Calculated properties

Compound	Symmetry	expt.	Theory	Result
LuSF	P4/nmm	-	HSE06	theoretical minimum direct band gap 2.30 eV
Ra₂YNbO₆	Fm3̄m, No. 225	-	r²SCANh	theoretical minimum direct band gap 4.36 eV; calculated density 7.84 g cm⁻³
Ba₂GdMoO₆	C2/m, No. 12	-	r²SCAN+U	theoretical minimum direct band gap 0.95 eV
FeNb₂O₆ (iron(II) niobate)	P4₂/mnm, No. 136	FeNb2O6 (columbite, Pbcn): optical gap 2.08 eV (Fe2+ to Nb5+ charge-transfer transition)	r²SCAN+U	theoretical minimum direct band gap 1.40 eV